Simulation summary

Crystal, Symmetry, System, Functional, Remark, Result
the reaction N2* → 2 N* on Rh(211) precovered with 9.4 NH per nm², -, 1.07 nm² cell, RPBE//rev-vdW-DF2, "the barrier may be too high, as the path starts above the reactants' lowest state; the layer rearranges into a higher form than its reference, and a lower one may exist", "energy of the transition state relative to the gas-phase reactant 3.47 eV; energy of the transition state less that on the clean surface, both relative to the gas 2.24 eV"
ZnO, -, "Os(Zn) center, charge +3, spin 1/2, about Cs symmetry, nucleus: Zn with 4 O at 1.95 to 2.08 Å, 3.43 Å from the atom with the most spin", DD-PBE0 on HSE06 geometries, -, quadrupole coupling eQVzz/h of ⁶⁷Zn 15.0 MHz; net spin on the atom (in its Voronoi cell) 0.006 electrons
surface reaction SiHCl3(a) → SiCl3(a) + H(a) on the Si termination of Mo3Si(110) in the presence of 8.9 preadsorbed Si atoms per nm², -, 1.35 nm² surface supercell, RPBE//rev-vdW-DF2, it binds differently on the clean surface; the clean surface's value is doubtful, "energy of the transition state less that on the clean surface, both relative to the gas 0.83 eV"
amorphous In-Ga-Zn-O (In:Ga:Zn = 3:2:1), -, "In atom (with a share of the trapped electrons; neighbours O at 2.13, 2.19, 2.21, 2.28 and 2.41 Å; nearest metal Ga at 2.63 Å; 1.92 Å from the defect) at an O vacancy (charge 0; the missing O was bonded to 1 In and 2 Ga; nearest metals Ga at 1.5 Å, In at 1.9 Å, Ga at 2.2 Å, Ga at 3.4 Å and Ga at 3.5 Å)", LAK on r2SCAN geometries, "such values missed their lab check, which had only other elements; a learned potential made the glass", quadrupole coupling C_Q of ¹¹⁵In -238 MHz; field-gradient asymmetry η 0.58
single interstitial Y atom in a-Zr41Si11N48, -, "relaxed from the largest voids, site-averaged", r2SCAN meta-GGA, this method missed its lab check; a learned potential made the glass; other atoms move most in some hops; single hops understate the barrier to diffusion, barrier of the easiest single hop 1.80 eV
HfO2, Pca21, "Si(Hf)-V(O) associate, charge -3, spin 1/2, on the O site with 3 Hf at a mean 2.10 Å, about C1 symmetry, nucleus: Hf with 6 O at 2.03 to 2.23 Å, 3.14 Å from the atom with the most spin", DD-PBE0 on HSE06 geometries, "hardly checked against measurements for such a metal; the electron may be partly the host's own; the orbital term is left out, and may be large; the isotropic part lacks core polarization", isotropic ¹⁷⁷Hf hyperfine coupling a 193 MHz; axial ¹⁷⁷Hf hyperfine coupling b (A∥ = a + 2b) 10.2 MHz
"intermediate in the aqueous oxidation of the Si-H bond of SiH-H on an edge of a ten-atom cage cut from silicon and capped with H, as on a (100) face (a cluster model of silicon) by H2O2 with NH3", -, "3 further explicit waters, etchant at 1 mol/L, its parts already together, multistep oxidation; at this point: adduct", B3LYP-D4/C-PCM, -, Si-H distance (bond to the leaving group) 1.493 Å; Si-O distance (new bond) 1.912 Å; angle between the new bond and the bond to the leaving group 90 degrees
H at an S vacancy near the interface of hexagonal BN with monolayer MoS2, -, d = 1.5 Å from interface 1 into ML MoS2, r2SCAN+rVV10, one site in one model; includes a wider rearrangement of the stack; not checked against measurements, binding energy (positive if bound) relative to a free H atom (charge -2 before and after) 2.54 eV
As substituting for Si at the tetragonal MoSi2(110)/Ti-terminated TiN(111) coincidence interface, -, "substituting on the most compressed Si site, one solute atom per 0.71 nm², matched at 4:9 surface cells, rotated by 0.1°, TiN strained by 0.9% and 0.6%", r2SCAN meta-GGA, "not checked against measurements; an idealized interface, with no sites tried inside the TiN", segregation energy from a substitutional site in bulk MoSi2 (negative if bound) -0.31 eV
product complex in the RuH(PF3)4 + NH3 abstraction channel of the gas-phase RuH2(PF3)4 + NH2 reaction, -, 2S+1 = 2, PBE0-D3(BJ)//ωB97X-D3(BJ), not checked against measurements, enthalpy at 298 K relative to the separated reactants -152.8 kJ/mol
ScN, Fm-3m, "(211) surface, 15.6 Å slab, relaxed in the 1×1 cell, cut between atomic planes 0.92 Å apart, with Sc and N outermost on both sides", r2SCAN meta-GGA, may depend on the slab's thickness, work function 2.07 eV
amorphous ternary oxide containing indium and zinc in a mole ratio of 1 to 2, -, "Zn atom (bonded to 4 O at 1.94 to 2.06 Å), quenched sample no. 6, free of defects", r2SCAN meta-GGA, such values missed their lab check; a learned potential made the glass, quadrupole coupling C_Q of ⁶⁷Zn -24.2 MHz; field-gradient asymmetry η 0.40
Al(C2H5)3 adsorbed on Ta-precovered (17.9 nm⁻²) Al-terminated Al3Ta(110), -, 1.4 nm² surface supercell, rev-vdW-DF2, an adsorbed state may be short-lived; it may split as it lands, shortest bond from adsorbate Al to surface Ta 2.72 Å; shortest bond from adsorbate C to surface Ta 2.37 Å; shortest bond from adsorbate H to surface Ta 2.18 Å; longest Al-C bond length within the adsorbate 2.27 Å; C-C bond length within the adsorbate 1.53 Å
the aqueous cleavage of the Ge-O bond of Ge(OH)3-OSiH3 (a cluster model of SiGe's oxide) by HF, -, "2 further explicit waters, etchant at 1 mol/L, associative path", r2SCAN-D4/SMD//B3LYP-D4, this method missed its lab check; the change with temperature is unreliable, "log10 of the Eyring rate per bond in s⁻¹ (80 °C, 1 mol/L of etchant) 7.6"
elementary step *SiF → *F + *Si on Pt(111), -, -, r2SCAN+rVV10//rev-vdW-DF2, not checked against measurements, reaction energy (each species adsorbed separately) 2.59 eV
wurtzite ZnO with Y on 12.5% of the cation sites and compensating vacancies on 6.25% of the cation sites, -, "stress-free, one quasi-random Zn39Y6O48 cell, single domain", r2SCAN+rVV10, not checked against measurements, elastic constant C11 161 GPa; elastic constant C12 102 GPa; elastic constant C13 89 GPa; elastic constant C33 182 GPa; elastic constant C44 31 GPa
hydroxylated α-cristobalite SiO2(101) with 4.9 single silanols per nm², -, "reaction O-Mn(iPr-amd)* + H2O → O-Mn(OH)* + HiPr-amd (co-reactant's ligand exchange; following O-H* + Mn(iPr-amd)2 → O-Mn(iPr-amd)* + HiPr-amd; the grafted Mn is bonded to one O and one OH of the surface; iPr-amd = N,N'-diisopropylacetamidinato), surface cell area 1.63 nm²", transition-state theory on r2SCAN+rVV10, this method missed its lab check on barriers; a higher saddle may lie on the way; a lower path may exist; the products lie above the transition state; the saddle may be that of another motion, "log10 of the rate constant of crossing the barrier in s⁻¹ (from the adsorbed state, 300 °C) 8.9; log10 of the rate constant of crossing the barrier in s⁻¹ (from the adsorbed state, 400 °C) 9.8"
near-interfacial S_Si defect with H incorporated in SiO2-on-Si(001), -, 4.0 Å from interface 1 on the Si side, HSE06 hybrid DFT, one site in one model; one charge is only metastable; this method missed its lab check, transition level above valence band of Si (+1/0) 1.16 eV; transition level above valence band of Si (0/-1) 1.21 eV
amorphous In-Ga-Zn-O (In:Ga:Zn = 2:1:3), -, "O atom (bonded to 2 In and 2 Zn at 1.99 to 2.24 Å), quenched sample no. 7, free of defects", HSE06 on r2SCAN geometries, such values missed their lab check; a learned potential made the glass, quadrupole coupling C_Q of ¹⁷O -2.81 MHz
amorphous In-Ga-Zn oxide (In:Ga:Zn = 3:1:2), -, "O atom (bonded to 2 In, 1 Ga and 1 Zn; 3.45 Å from the defect) at interstitial H (charge +1; as a hydroxyl; nearest metals In at 2.5 Å, Ga at 2.5 Å, In at 2.6 Å, In at 2.7 Å and Zn at 2.8 Å)", HSE06 on r2SCAN geometries, such values missed their lab check; a learned potential made the glass, quadrupole coupling C_Q of ¹⁷O -2.83 MHz
C-site vacancy in the interface region of Al2O3 on a 4H-SiC(0001) substrate, -, "SiC side of interface 1 between Si-face 4H-SiC(0001) and Al2O3, depth 1.4 Å, site with bonds to 4 Si", HISS, one site in one model; a metastable level in HSE06; the defect moves or rebonds away from this site; not converged with the cell's size; the same calculation in HSE06 missed its lab check, transition level above valence band of 4H-SiC (+4/+3) 0.61 eV; transition level above valence band of 4H-SiC (+3/+2) 0.59 eV
protolytic elimination of HCl from HfCl4 + PH3 to form Hf(PH2)Cl3 in the gas phase, -, -, r2SCAN-D4//ωB97X-D3(BJ), the same calculation in ωB97M-V missed its lab check on transition metals' reaction enthalpies, reaction enthalpy at 298 K 143.8 kJ/mol
Ge4SeS3, P-1, "interstitial Al, an ordered alloy", HSE06 hybrid DFT, a lower state may be missing; this method missed its lab check, transition level above valence band (+3/+1) 0.48 eV; transition level below conduction band (+3/+1) 1.16 eV
"NH2/NH-terminated β-Si3N4(0001) (6.0 NH2 nm⁻², 6.0 NH nm⁻²)", -, "band of the antisymmetric deformation of CH3 bonded to N (mixed with the antisymmetric deformation of CH3 bonded to C; 2 modes per cell) at the reacting site after the step N-Hf(NH2)(NEtMe)2* + NH3 → N-Hf(NH2)2(NEtMe)* + HNEtMe (earlier: Hf(NEtMe)4 binds at N-H and loses NEtMe as HNEtMe, then NH3 replaces the grafted group's NEtMe with NH2, releasing HNEtMe), 1.5 nm² supercell", r2SCAN+rVV10, such values missed their lab check in r2SCAN+rVV10; the product may have lower forms, harmonic wavenumber of the band's lowest mode 1467 cm-1; harmonic wavenumber of the band's highest mode 1495 cm-1
bare (10-10) face of GaN, -, "O atom (bonded to C, and to Ga of the surface) of intact adsorbed acetylacetone (enol), surface coverage 1.01 nm⁻²", PBEsol ΔSCF on r2SCAN+rVV10 geometries, "its lab check passed, but had no case like this; at best metastable, as a reacted form is lower", "core-level O 1s binding energy (from the vacuum level of the adsorbate-free surface, calibrated to one measured line) 536.81 eV"
amorphous In-Ga-Zn-O (In:Ga:Zn = 1:1:2), -, "O atom (neighbours Ga at 1.93 Å (which has 3 O), Zn at 1.96 Å (4 O), In at 2.13 Å (5 O), Zn at 2.25 Å (5 O); 3.06 Å from the defect) at an O vacancy (charge 0; the missing O was bonded to 2 Ga and 1 Zn; nearest metals Ga at 1.5 Å, Ga at 1.7 Å, Zn at 2.0 Å, Zn at 3.5 Å and Ga at 3.6 Å)", r2SCAN ΔSCF, not checked against measurements; a learned potential made the glass, core-level O 1s binding-energy shift (relative to its element's mean in the defect-free film) -0.17 eV
sphalerite-type ZnS with Mg occupying 4.17% of the cation sublattice, -, "zero stress, one Zn46Mg2S48 special quasirandom structure (SQS)", r2SCAN meta-GGA, not checked against measurements, energy relative to the wurtzite phase -4.5 meV per formula unit
an intermediate of the gas-phase protolysis PtF6 + CH3CH2OH → Pt(CH3CH2O)F5 + HF, -, "triplet, whose only reacting bonds are the old Pt-F and the new H-F", ωB97X-D3(BJ), -, Pt-F distance (bond that the reaction breaks) 2.14 Å; Pt-F Mayer bond order (bond that the reaction breaks) 0.32; H-O distance (bond that the reaction breaks) 3.58 Å; H-O Mayer bond order (bond that the reaction breaks) 0.00; Pt-O distance (bond that the reaction forms) 3.53 Å; Pt-O Mayer bond order (bond that the reaction forms) 0.03
4H-SiC, P63mc, "F(i) center, 4H phase, 1 × 10^20 cm^-3 of defects with charge +1, ignoring scattering by free carriers, mean over crystal directions", r2SCAN + T-matrix and Boltzmann transport, "this method missed its lab check on dopants that give free carriers; the defect's scattering is probably a little low; rough, as an atom is too loosely held to be harmonic", lattice thermal conductivity at 200 K 429 W/(m K); lattice thermal conductivity at 400 K 176 W/(m K); lattice thermal conductivity at 600 K 115 W/(m K)
O vacancy near the interface of SiO2 on Si0.5Ge0.5(001) strained to Si, -, "distance to interface 1 = 1.8 Å, in a-SiO2, Si coordination number 2", HSE06 hybrid DFT, one site in one model, "net spin moment (charge state 0) 0.00 μB; shortest distance across the vacancy, Si-Si (charge state 0) 2.46 Å"
rutile TiO2 supercell (8 formula units) containing 1 oxygen vacancy and 2 Sc substituting for Ti, -, "lowest arrangement found, (110) film clamped to the lattice of RuO2, space group Imm2, the ideal rutile cell's axes a ≤ b", r2SCAN+rVV10, not checked against measurements; for one orientation of the dopants; the film keeps a shear from its dopants' order, lattice constant a 4.567 Å; lattice constant b 4.567 Å; lattice constant c 3.108 Å
"RuCl(CO)2(a) → RuCl(CO)(a) + CO(a), RuAl(110), Al/Ru termination", -, -, harmonic transition-state theory on RPBE//rev-vdW-DF2, -, "log10 of the forward rate constant in s⁻¹ (200 °C) 10.1; log10 of the forward rate constant in s⁻¹ (300 °C) 10.6; log10 of the forward rate constant in s⁻¹ (400 °C) 10.9; log10 of the backward rate constant in s⁻¹ (300 °C, per site at unit coverages) 7.2"